Simulation summary

r2SCAN predicts that hexagonal Zr$_{6}$NiAl$_{2}$ [P$\bar{6}$2m] has an Al NQCC (absolute value) of 10.7 MHz and a highest nuclear quadrupole resonance frequency of aluminum of 3.21 MHz. r2SCAN predicts that ZrTaN [P4/nmm] has a Ta NQCC (absolute value) of 708 MHz, a highest nuclear quadrupole resonance frequency of tantalum of 152 MHz, an EFG V$_{zz}$ (N) of -2.23 ×10²¹ V/m², an EFG asymmetry parameter η at the N site of 0.00, a N NQCC (absolute value) of 1.10 MHz and a highest nuclear quadrupole resonance frequency of nitrogen of 0.827 MHz. r2SCAN+rVV10 predicts that Na3BaSr2Sb3 [Amm2] has a Sr NQCC (absolute value) of 34.6 MHz and a highest nuclear quadrupole resonance frequency of strontium of 5.76 MHz. r2SCAN gives Y3ONS2 [C2/m] a N NQCC (absolute value) of 0.857 MHz and a highest nuclear quadrupole resonance frequency of nitrogen of 0.713 MHz. r2SCAN+U gives trigonal SrZnNiF$_{6}$ [P$\bar{3}$1c] a Zn NQCC (absolute value) of 2.63 MHz, a highest nuclear quadrupole resonance frequency of zinc of 0.790 MHz, an EFG V$_{zz}$ (Ni) of 0.25 ×10²¹ V/m², an EFG asymmetry parameter η at the Ni site of 0.00, a Ni NQCC (absolute value) of 0.996 MHz and a highest nuclear quadrupole resonance frequency of nickel of 0.498 MHz. r2SCAN predicts that hexagonal LaNi$_{2}$Al [P6$_{3}$/mmc] has a Ni NQCC (absolute value) of 23.2 MHz, a highest nuclear quadrupole resonance frequency of nickel of 11.6 MHz, an EFG V$_{zz}$ (Al) of 3.94 ×10²¹ V/m², an EFG asymmetry parameter η at the Al site of 0.00, an Al NQCC (absolute value) of 14.0 MHz and a highest nuclear quadrupole resonance frequency of aluminum of 4.19 MHz. r2SCAN+rVV10 predicts that orthorhombic KBaI$_{2}$Br [Cmcm] has a Ba NQCC (absolute value) of 23.6 MHz, a highest nuclear quadrupole resonance frequency of barium of 12.3 MHz, an EFG V$_{zz}$ (I) of -7.51 ×10²¹ V/m², an EFG asymmetry parameter η at the I site of 0.12, an I NQCC (absolute value) of 125 MHz and a highest nuclear quadrupole resonance frequency of iodine of 37.4 MHz. r2SCAN gives tetragonal IrGaAl$_{4}$ [I4$_{1}$/amd] an Al NQCC (absolute value) of 8.78 MHz and a highest nuclear quadrupole resonance frequency of aluminum of 2.40 MHz. r2SCAN gives tetragonal Ba$_{4}$GeP [I4$_{1}$/amd] a Ge NQCC (absolute value) of 1.63 MHz, a highest nuclear quadrupole resonance frequency of germanium of 0.272 MHz, an EFG V$_{zz}$ (P) of -0.11 ×10²¹ V/m² and an EFG asymmetry parameter η at the P site of 0.00. r2SCAN+U predicts that orthorhombic K<sub>2</sub>O<sub>5</sub>PuRb [Immm, orthorhombic] has a K NQCC (absolute value) of 3.83 MHz and a highest nuclear quadrupole resonance frequency of potassium of 1.94 MHz. r2SCAN predicts that orthorhombic HfZrPt [Pnma] has a Zr NQCC (absolute value) of 22.8 MHz and a highest nuclear quadrupole resonance frequency of zirconium of 6.85 MHz. r2SCAN+U+rVV10 predicts that monoclinic KNaCoBr$_{4}$ [P2$_{1}$/m] has a Na NQCC (absolute value) of 1.03 MHz, a highest nuclear quadrupole resonance frequency of sodium of 0.590 MHz, an EFG V$_{zz}$ (Co) of 1.35 ×10²¹ V/m², an EFG asymmetry parameter η at the Co site of 0.87, a Co NQCC (absolute value) of 13.7 MHz and a highest nuclear quadrupole resonance frequency of cobalt of 2.69 MHz. r2SCAN+U gives orthorhombic NaMnVO$_{4}$ [Pnma] a Mn NQCC (absolute value) of 45.4 MHz, a highest nuclear quadrupole resonance frequency of manganese of 12.6 MHz, an EFG V$_{zz}$ (V) of -2.51 ×10²¹ V/m², an EFG asymmetry parameter η at the V site of 0.52, a V NQCC (absolute value) of 3.15 MHz and a highest nuclear quadrupole resonance frequency of vanadium of 0.657 MHz. r2SCAN+U+rVV10 gives triclinic CsMoH$_{2}$Cl$_{8}$ [P$\bar{1}$] a Mo NQCC (absolute value) of 6.55 MHz, a highest nuclear quadrupole resonance frequency of molybdenum of 1.85 MHz, an EFG V$_{zz}$ (H) of 2.13 ×10²¹ V/m², an EFG asymmetry parameter η at the H site of 0.01, a H NQCC (absolute value) of 0.148 MHz and a highest nuclear quadrupole resonance frequency of hydrogen of 0.111 MHz. r2SCAN gives rhombohedral CuZnS$_{2}$ [R3m] a Zn NQCC (absolute value) of 2.41 MHz and a highest nuclear quadrupole resonance frequency of zinc of 0.723 MHz. r2SCAN gives NaMoSbO5 [P21/c] a Mo NQCC (absolute value) of 1.74 MHz, a highest nuclear quadrupole resonance frequency of molybdenum of 0.486 MHz, an EFG V$_{zz}$ (Sb) of -39.8 ×10²¹ V/m², an EFG asymmetry parameter η at the Sb site of 0.58, a Sb NQCC (absolute value) of 522 MHz and a highest nuclear quadrupole resonance frequency of antimony of 148 MHz. r2SCAN predicts that BaSrRuO4 [I4mm] has a Sr NQCC (absolute value) of 12.5 MHz, a highest nuclear quadrupole resonance frequency of strontium of 2.08 MHz, an EFG V$_{zz}$ (Ru) of -4.18 ×10²¹ V/m², an EFG asymmetry parameter η at the Ru site of 0.00, a Ru NQCC (absolute value) of 46.5 MHz and a highest nuclear quadrupole resonance frequency of ruthenium of 13.9 MHz. r2SCAN predicts that orthorhombic LaCoGa [Pnma] has a Co NQCC (absolute value) of 24.3 MHz, a highest nuclear quadrupole resonance frequency of cobalt of 5.20 MHz, an EFG V$_{zz}$ (Ga) of -4.22 ×10²¹ V/m², an EFG asymmetry parameter η at the Ga site of 0.59, a Ga NQCC (absolute value) of 17.5 MHz and a highest nuclear quadrupole resonance frequency of gallium of 9.22 MHz. r2SCAN predicts that CaCoNiAs2 [I-4m2] has a Co NQCC (absolute value) of 39.8 MHz, a highest nuclear quadrupole resonance frequency of cobalt of 8.53 MHz, an EFG V$_{zz}$ (Ni) of -2.68 ×10²¹ V/m², an EFG asymmetry parameter η at the Ni site of 0.00, a Ni NQCC (absolute value) of 10.5 MHz and a highest nuclear quadrupole resonance frequency of nickel of 5.25 MHz. r2SCAN+U gives NaVO(PO4) [Pnma] a V NQCC (absolute value) of 6.81 MHz, a highest nuclear quadrupole resonance frequency of vanadium of 1.45 MHz, an EFG V$_{zz}$ (P) of 0.77 ×10²¹ V/m² and an EFG asymmetry parameter η at the P site of 0.62. r2SCAN predicts that tetragonal Ca$_{2}$NiRh$_{3}$Sn$_{4}$ [P$\bar{4}$m2] has a Ni NQCC (absolute value) of 2.99 MHz and a highest nuclear quadrupole resonance frequency of nickel of 1.49 MHz. r2SCAN+U gives orthorhombic SrCuF$_{4}$ [Cmc2$_{1}$] a Cu NQCC (absolute value) of 124 MHz and a highest nuclear quadrupole resonance frequency of copper of 69.9 MHz. r2SCAN predicts that tetragonal Ge<sub>2</sub>Pd<sub>2</sub>Sm [I4/mmm, tetragonal] has a Ge NQCC (absolute value) of 25.4 MHz and a highest nuclear quadrupole resonance frequency of germanium of 4.23 MHz. r2SCAN predicts that rhombohedral Ti$_{2}$Cr$_{3}$Mn [R$\bar{3}$m] has a Cr NQCC (absolute value) of 3.85 MHz, a highest nuclear quadrupole resonance frequency of chromium of 1.97 MHz, an EFG V$_{zz}$ (Mn) of -1.86 ×10²¹ V/m², an EFG asymmetry parameter η at the Mn site of 0.00, a Mn NQCC (absolute value) of 14.9 MHz and a highest nuclear quadrupole resonance frequency of manganese of 4.46 MHz.